Relaxed structures from a DFT study of interstitial Zn at the P core of the Lomer edge dislocation in GaP (F-43m)

They can include metastable forms and reference structures, such as a clean host or a free molecule. Learned potentials proposed many of the starting structures, and made any amorphous part.

The defect in the dipole's cell (Ga280P280Zn, charge -2), relaxed in r2SCAN:
561
Lattice="19.1433 -19.3605 -1.9294 19.1434 19.3605 1.9258 0 0 15.4207" pbc="T T T"
Ga 19.211 -17.292 0
P 21.218 -15.915 -0.001
P 17.426 -15.834 -0.002
Ga 19.665 -11.77 -0.001
Ga 23.494 -11.811 -0.003
Ga 15.904 -11.689 0
Ga 12.141 -11.539 0.001
P 25.483 -10.469 -0.005
P 17.814 -10.352 -0.001
P 21.594 -10.392 -0.002
P 10.204 -10.28 0
P 14.069 -10.283 0
Ga 8.293 -6.434 0
Ga 12.11 -6.434 0
Ga 15.856 -6.329 -0.001
Ga 19.568 -6.239 -0.003
Ga 23.419 -6.231 -0.009
Ga 27.337 -6.163 -0.017
Ga 31.283 -6.118 0.015
P 10.201 -5.176 0
P 6.461 -5.04 0
P 13.942 -5.04 0
P 17.633 -4.854 0
P 21.432 -4.842 0.001
P 25.296 -4.795 0.005
P 33.35 -4.771 0.009
P 29.27 -4.721 0.004
Ga 8.998 -1.202 0
Ga 11.415 -1.202 0
Ga 5.348 -0.797 0
Ga 15.069 -0.796 -0.002
Ga 1.516 -0.714 -0.002
Ga 18.911 -0.718 -0.003
Ga 22.778 -0.676 -0.003
Ga 35.955 -0.667 -0.006
Ga 26.682 -0.618 0.033
P 18.857 -18.634 1.93
Ga 21.415 -14.551 1.929
Ga 17.613 -14.488 1.932
P 23.417 -13.203 1.928
P 19.566 -13.129 1.929
P 15.835 -13.011 1.929
Ga 10.202 -8.989 1.927
Ga 14.059 -8.99 1.927
Ga 17.813 -9.013 1.928
Ga 21.591 -9.004 1.927
Ga 25.472 -9.037 1.923
Ga 29.334 -9.028 1.924
P 8.271 -7.724 1.928
P 12.133 -7.724 1.928
P 15.934 -7.643 1.927
P 19.673 -7.605 1.927
P 23.512 -7.625 1.928
P 27.384 -7.588 1.923
Ga 10.203 -3.897 1.928
Ga 6.588 -3.734 1.929
Ga 13.818 -3.734 1.928
Ga 17.411 -3.497 1.928
Ga 21.17 -3.469 1.929
Ga 24.979 -3.401 1.935
Ga 33.649 -3.383 1.935
Ga 29.04 -3.299 1.947
P 8.454 -2.44 1.928
P 11.952 -2.441 1.928
P 4.947 -2.134 1.929
P 15.458 -2.134 1.928
P 19.204 -2.067 1.928
P 22.975 -2.036 1.929
P 26.805 -1.998 1.938
P 35.696 -2.026 1.928
P 32.138 -1.624 1.937
Ga 29.814 -0.977 1.94
Ga 7.876 1.831 1.929
Ga 12.544 1.83 1.928
Ga 3.915 2.015 1.929
Ga 16.509 2.012 1.928
Ga 20.366 2.057 1.928
Ga 24.149 2.113 1.928
Ga 34.603 2.172 1.924
Ga 27.723 2.493 1.933
Ga 31.012 2.504 1.934
P 10.209 2.987 1.928
P 6.011 3.331 1.928
P 14.41 3.329 1.928
P 18.354 3.439 1.928
P 22.172 3.49 1.926
P 25.779 3.722 1.927
P 32.944 3.747 1.927
P 29.361 4.063 1.927
Ga 8.268 7.417 1.927
Ga 12.14 7.42 1.927
Ga 16.055 7.554 1.927
Ga 19.894 7.581 1.927
Ga 23.65 7.666 1.927
Ga 27.412 7.82 1.927
P 10.202 8.88 1.927
P 14.062 8.903 1.927
P 17.96 8.966 1.928
P 21.739 9.006 1.927
P 25.483 9.074 1.927
Ga 23.689 13.032 1.926
Ga 19.969 13.126 1.926
Ga 16.102 13.151 1.929
P 18.105 14.526 1.932
P 21.91 14.507 1.928
Ga 31.249 -6.098 3.831
P 30.488 1.189 3.828
Ga 19.204 -17.293 3.863
P 21.214 -15.915 3.858
P 17.431 -15.82 3.877
Ga 19.665 -11.769 3.858
Ga 23.497 -11.807 3.857
Ga 15.904 -11.688 3.857
Ga 12.14 -11.537 3.852
P 25.486 -10.463 3.858
P 17.814 -10.351 3.856
P 21.594 -10.391 3.857
P 10.203 -10.279 3.855
P 14.069 -10.282 3.855
Ga 8.293 -6.435 3.856
Ga 12.11 -6.434 3.856
Ga 15.855 -6.329 3.856
Ga 19.568 -6.238 3.858
Ga 23.425 -6.223 3.865
Ga 27.363 -6.151 3.861
P 10.201 -5.176 3.856
P 6.461 -5.041 3.857
P 13.941 -5.04 3.856
P 17.631 -4.854 3.855
P 21.43 -4.841 3.855
P 25.299 -4.794 3.856
P 33.344 -4.768 3.852
P 29.263 -4.719 3.856
Ga 8.998 -1.203 3.857
Ga 11.415 -1.202 3.857
Ga 5.35 -0.797 3.858
Ga 15.066 -0.796 3.857
Ga 1.521 -0.712 3.86
Ga 18.906 -0.717 3.859
Ga 22.771 -0.673 3.862
Ga 35.963 -0.662 3.862
Ga 26.657 -0.617 3.856
P 7.443 0.513 3.857
P 12.972 0.512 3.857
P 3.559 0.67 3.859
P 16.864 0.666 3.857
P 20.723 0.715 3.859
P 24.587 0.793 3.86
P 34.243 0.904 3.906
P 28.225 1.206 3.866
Ga 10.208 4.456 3.857
Ga 6.164 4.716 3.857
Ga 14.252 4.715 3.856
Ga 18.147 4.806 3.857
Ga 21.962 4.845 3.856
Ga 25.664 5.052 3.851
Ga 33.044 5.063 3.859
Ga 29.352 5.315 3.852
P 8.252 5.972 3.857
P 12.162 5.973 3.857
P 16.141 6.159 3.857
P 20.005 6.216 3.855
P 23.727 6.339 3.852
P 27.422 6.536 3.852
P 31.279 6.54 3.852
Ga 14.061 10.34 3.854
Ga 21.734 10.346 3.854
Ga 17.952 10.359 3.856
Ga 25.489 10.368 3.854
P 16.026 11.744 3.857
P 23.613 11.716 3.854
P 12.132 11.787 3.856
P 19.871 11.756 3.855
Ga 18.365 15.905 3.857
Ga 22.134 15.864 3.855
P 20.343 17.3 3.856
Ga 32.253 -0.462 3.952
Zn 29.297 -3.247 5.732
P 31.62 -1.894 5.738
Ga 31.001 2.511 5.748
P 18.81 -18.646 5.782
Ga 21.412 -14.551 5.786
Ga 17.615 -14.483 5.801
P 23.416 -13.203 5.785
P 19.567 -13.125 5.791
P 15.834 -13.007 5.787
Ga 10.201 -8.989 5.782
Ga 14.058 -8.989 5.783
Ga 17.814 -9.012 5.785
Ga 21.594 -9.003 5.786
Ga 25.479 -9.034 5.794
Ga 29.34 -9.016 5.782
P 8.27 -7.724 5.784
P 12.132 -7.724 5.783
P 15.934 -7.643 5.784
P 19.675 -7.605 5.785
P 23.516 -7.627 5.789
P 27.388 -7.583 5.797
Ga 10.204 -3.896 5.784
Ga 6.58 -3.732 5.784
Ga 13.829 -3.731 5.784
Ga 17.446 -3.494 5.782
Ga 21.257 -3.461 5.78
Ga 25.202 -3.368 5.772
Ga 33.489 -3.345 5.774
P 8.451 -2.441 5.784
P 11.958 -2.442 5.785
P 4.931 -2.137 5.784
P 15.479 -2.137 5.783
P 19.256 -2.072 5.782
P 23.103 -2.042 5.78
P 35.6 -2.032 5.777
P 27.097 -1.934 5.767
Ga 7.873 1.831 5.786
Ga 12.544 1.83 5.785
Ga 3.912 2.015 5.788
Ga 16.509 2.012 5.785
Ga 20.365 2.058 5.787
Ga 24.146 2.116 5.788
Ga 34.616 2.188 5.834
Ga 27.701 2.519 5.769
P 10.208 2.987 5.785
P 6.009 3.331 5.786
P 14.41 3.33 5.785
P 18.353 3.44 5.785
P 22.169 3.493 5.787
P 25.76 3.742 5.784
P 32.94 3.75 5.788
P 29.355 4.076 5.78
Ga 8.269 7.422 5.785
Ga 12.138 7.425 5.784
Ga 16.053 7.558 5.784
Ga 19.893 7.582 5.784
Ga 23.65 7.665 5.78
Ga 27.411 7.82 5.778
P 10.201 8.886 5.785
P 14.059 8.908 5.785
P 17.96 8.967 5.784
P 21.74 9.005 5.782
P 25.482 9.075 5.781
Ga 23.689 13.031 5.783
Ga 19.969 13.126 5.784
Ga 16.094 13.158 5.785
P 18.105 14.526 5.78
P 21.911 14.506 5.782
Ga 19.181 -17.302 7.71
P 17.384 -15.86 7.711
P 21.197 -15.923 7.709
Ga 19.671 -11.76 7.713
Ga 23.498 -11.809 7.714
Ga 15.902 -11.683 7.712
Ga 12.138 -11.531 7.711
P 25.487 -10.467 7.717
P 21.6 -10.387 7.713
P 10.2 -10.276 7.712
P 14.067 -10.278 7.712
P 17.815 -10.348 7.712
Ga 8.293 -6.434 7.712
Ga 12.113 -6.433 7.711
Ga 15.864 -6.327 7.711
Ga 19.585 -6.232 7.71
Ga 23.453 -6.21 7.708
Ga 27.406 -6.112 7.712
Ga 31.288 -6.104 7.71
P 10.203 -5.176 7.711
P 6.46 -5.04 7.712
P 13.947 -5.04 7.712
P 17.645 -4.853 7.71
P 21.457 -4.838 7.709
P 25.349 -4.778 7.703
P 33.346 -4.769 7.698
P 29.349 -4.65 7.686
Ga 8.995 -1.201 7.712
Ga 11.415 -1.201 7.712
Ga 5.334 -0.799 7.712
Ga 15.078 -0.798 7.711
Ga 1.484 -0.717 7.711
Ga 18.93 -0.721 7.711
Ga 22.816 -0.679 7.706
Ga 35.887 -0.669 7.704
Ga 26.758 -0.604 7.68
Ga 31.951 -0.596 7.674
P 7.434 0.51 7.711
P 12.978 0.509 7.711
P 3.536 0.663 7.712
P 16.878 0.662 7.711
P 20.75 0.708 7.71
P 24.633 0.782 7.711
P 34.082 0.804 7.711
P 28.234 1.258 7.711
P 30.477 1.266 7.707
Ga 10.208 4.457 7.713
Ga 6.163 4.716 7.714
Ga 14.252 4.716 7.712
Ga 18.147 4.807 7.713
Ga 21.961 4.846 7.714
Ga 25.658 5.062 7.708
Ga 33.038 5.072 7.708
Ga 29.35 5.33 7.699
P 8.252 5.973 7.713
P 12.162 5.974 7.712
P 16.141 6.159 7.712
P 20.004 6.217 7.712
P 23.721 6.345 7.711
P 27.417 6.543 7.709
P 31.277 6.551 7.71
Ga 21.734 10.346 7.71
Ga 14.053 10.353 7.709
Ga 17.951 10.36 7.711
Ga 25.49 10.367 7.709
P 16.026 11.747 7.71
P 23.613 11.715 7.71
P 12.13 11.814 7.703
P 19.871 11.756 7.711
Ga 18.296 15.904 7.708
Ga 22.107 15.866 7.71
P 20.3 17.293 7.708
P 18.803 -18.648 9.637
Ga 21.408 -14.556 9.634
Ga 17.612 -14.486 9.62
P 23.412 -13.211 9.635
P 19.564 -13.129 9.63
P 15.833 -13.009 9.635
Ga 10.203 -8.988 9.64
Ga 14.06 -8.988 9.64
Ga 17.819 -9.009 9.639
Ga 21.602 -8.998 9.638
Ga 25.488 -9.025 9.639
Ga 29.35 -9.024 9.638
P 8.271 -7.723 9.64
P 12.134 -7.722 9.639
P 15.938 -7.642 9.639
P 19.682 -7.602 9.638
P 23.528 -7.617 9.636
P 27.412 -7.565 9.637
Ga 10.204 -3.895 9.639
Ga 6.576 -3.73 9.639
Ga 13.833 -3.73 9.639
Ga 17.457 -3.494 9.637
Ga 21.279 -3.462 9.636
Ga 25.224 -3.384 9.63
Ga 33.473 -3.378 9.629
Ga 29.35 -3.267 9.617
P 8.449 -2.441 9.638
P 11.959 -2.441 9.639
P 4.923 -2.138 9.639
P 15.487 -2.138 9.638
P 19.272 -2.074 9.637
P 23.133 -2.043 9.636
P 35.565 -2.035 9.633
P 27.143 -1.941 9.628
P 31.558 -1.932 9.626
Ga 7.867 1.828 9.639
Ga 12.547 1.828 9.638
Ga 3.898 2.01 9.639
Ga 16.517 2.009 9.638
Ga 20.377 2.052 9.638
Ga 24.163 2.103 9.638
Ga 34.546 2.118 9.635
Ga 27.707 2.539 9.631
Ga 30.999 2.542 9.63
P 10.208 2.984 9.638
P 6 3.327 9.639
P 14.414 3.328 9.638
P 18.361 3.437 9.638
P 22.181 3.485 9.639
P 25.761 3.743 9.637
P 32.942 3.753 9.637
P 29.351 4.096 9.637
Ga 8.273 7.422 9.64
Ga 12.14 7.425 9.639
Ga 16.052 7.559 9.638
Ga 19.891 7.584 9.638
Ga 23.647 7.669 9.638
Ga 27.41 7.823 9.637
P 10.206 8.888 9.639
P 14.06 8.911 9.637
P 17.959 8.969 9.638
P 21.737 9.008 9.638
P 25.481 9.076 9.638
Ga 23.687 13.032 9.638
Ga 19.965 13.128 9.638
Ga 16.097 13.157 9.636
P 18.096 14.526 9.636
P 21.906 14.507 9.637
P 17.424 -15.826 11.544
Ga 19.199 -17.297 11.557
P 21.209 -15.92 11.562
Ga 19.664 -11.771 11.56
Ga 23.494 -11.814 11.559
Ga 15.903 -11.689 11.564
Ga 12.14 -11.537 11.569
P 25.484 -10.473 11.556
P 17.814 -10.352 11.564
P 21.594 -10.394 11.56
P 10.203 -10.279 11.567
P 14.069 -10.282 11.566
Ga 8.293 -6.433 11.567
Ga 12.114 -6.432 11.567
Ga 15.864 -6.326 11.566
Ga 19.585 -6.232 11.565
Ga 23.447 -6.216 11.564
Ga 27.379 -6.131 11.568
Ga 31.316 -6.123 11.569
P 10.203 -5.175 11.566
P 6.459 -5.039 11.566
P 13.948 -5.039 11.566
P 17.646 -4.853 11.566
P 21.458 -4.838 11.565
P 25.345 -4.78 11.564
P 33.351 -4.773 11.566
P 29.351 -4.65 11.582
Ga 8.995 -1.201 11.565
Ga 11.415 -1.201 11.566
Ga 5.331 -0.799 11.566
Ga 15.08 -0.798 11.565
Ga 1.479 -0.719 11.566
Ga 18.934 -0.722 11.565
Ga 22.823 -0.682 11.565
Ga 35.878 -0.673 11.563
Ga 26.782 -0.604 11.565
Ga 31.925 -0.598 11.565
P 7.432 0.509 11.566
P 12.98 0.509 11.565
P 3.532 0.662 11.567
P 16.881 0.661 11.565
P 20.756 0.706 11.565
P 24.646 0.773 11.566
P 34.068 0.794 11.562
P 28.235 1.266 11.562
P 30.475 1.273 11.565
Ga 10.209 4.454 11.565
Ga 6.162 4.713 11.565
Ga 14.254 4.715 11.565
Ga 18.148 4.806 11.564
Ga 21.962 4.845 11.563
Ga 25.659 5.062 11.566
Ga 33.037 5.072 11.564
Ga 29.349 5.329 11.573
P 8.253 5.969 11.565
P 12.164 5.972 11.565
P 16.142 6.159 11.564
P 20.005 6.216 11.564
P 23.721 6.344 11.564
P 27.418 6.543 11.566
P 31.276 6.55 11.564
Ga 14.065 10.342 11.568
Ga 21.734 10.347 11.566
Ga 17.953 10.359 11.566
Ga 25.49 10.368 11.566
P 16.027 11.746 11.564
P 23.613 11.716 11.566
P 12.142 11.8 11.566
P 19.871 11.757 11.566
Ga 18.274 15.904 11.563
Ga 22.096 15.867 11.565
P 20.282 17.29 11.564
Ga 34.606 2.181 13.438
P 18.85 -18.636 13.49
Ga 21.413 -14.553 13.489
Ga 17.612 -14.489 13.486
P 23.415 -13.206 13.489
P 19.565 -13.131 13.489
P 15.835 -13.011 13.492
Ga 10.203 -8.989 13.494
Ga 14.059 -8.99 13.493
Ga 17.814 -9.014 13.491
Ga 21.59 -9.008 13.487
Ga 25.47 -9.046 13.48
Ga 29.341 -9.029 13.492
P 8.271 -7.724 13.494
P 12.134 -7.724 13.493
P 15.935 -7.644 13.492
P 19.675 -7.607 13.49
P 23.513 -7.631 13.485
P 27.385 -7.594 13.477
Ga 10.204 -3.895 13.494
Ga 6.578 -3.731 13.494
Ga 13.831 -3.73 13.493
Ga 17.451 -3.494 13.493
Ga 21.267 -3.464 13.495
Ga 25.202 -3.395 13.502
Ga 33.49 -3.377 13.499
Ga 29.322 -3.254 13.541
P 8.45 -2.44 13.493
P 11.959 -2.441 13.493
P 4.927 -2.137 13.495
P 15.483 -2.137 13.493
P 19.265 -2.072 13.494
P 23.12 -2.043 13.495
P 35.582 -2.034 13.495
P 27.118 -1.942 13.508
P 31.602 -1.909 13.528
Ga 7.872 1.828 13.492
Ga 12.545 1.829 13.492
Ga 3.908 2.012 13.491
Ga 16.512 2.011 13.49
Ga 20.369 2.056 13.489
Ga 24.153 2.11 13.489
Ga 27.699 2.52 13.507
Ga 31.002 2.514 13.526
P 10.209 2.984 13.492
P 6.006 3.328 13.492
P 14.412 3.328 13.492
P 18.356 3.438 13.491
P 22.174 3.488 13.489
P 25.76 3.742 13.491
P 32.94 3.751 13.485
P 29.354 4.076 13.495
Ga 8.271 7.417 13.492
Ga 12.142 7.42 13.493
Ga 16.056 7.555 13.493
Ga 19.894 7.581 13.492
Ga 23.651 7.664 13.494
Ga 27.412 7.82 13.496
P 10.206 8.883 13.493
P 14.063 8.904 13.494
P 17.961 8.966 13.493
P 21.741 9.004 13.493
P 25.483 9.074 13.494
Ga 23.687 13.033 13.492
Ga 19.965 13.129 13.493
Ga 16.104 13.15 13.493
P 18.095 14.527 13.493
P 21.905 14.508 13.493
Ga 32.223 -0.464 15.352
P 7.442 0.513 15.421
P 12.974 0.512 15.42
P 3.555 0.668 15.421
P 16.867 0.665 15.419
P 20.729 0.713 15.417
P 24.6 0.784 15.415
P 34.228 0.892 15.363
P 28.228 1.211 15.412
P 30.487 1.198 15.448
Ga 10.208 4.454 15.42
Ga 6.163 4.714 15.42
Ga 14.254 4.714 15.42
Ga 18.149 4.804 15.42
Ga 21.964 4.844 15.419
Ga 25.665 5.052 15.425
Ga 33.043 5.063 15.416
Ga 29.352 5.315 15.424
P 8.252 5.969 15.42
P 12.163 5.971 15.42
P 16.143 6.156 15.42
P 20.006 6.215 15.42
P 23.727 6.339 15.422
P 27.423 6.536 15.422
P 31.279 6.54 15.421
Ga 14.063 10.341 15.422
Ga 21.735 10.346 15.419
Ga 17.954 10.357 15.421
Ga 25.49 10.368 15.42
P 16.028 11.744 15.421
P 23.614 11.716 15.419
P 12.135 11.801 15.428
P 19.872 11.756 15.419
Ga 18.286 15.901 15.423
Ga 22.101 15.866 15.421
P 20.291 17.292 15.422
